compound	symmetry	case	functional	calculated band gap [eV]
LaMn2Si2	I4/mmm	+1.5% uniaxial strain along [110]	PBE	0.00
InBr$_3$	-	2D form	PBE0@PBE	4.97